We ran r2SCAN-D4//PBE0-D3(BJ) on the gas-phase reaction AlMe2(SH) → AlMe2 + SH (remark: not checked against measurements) and found that its bond dissociation enthalpy at 298 K is 398.8 kJ/mol.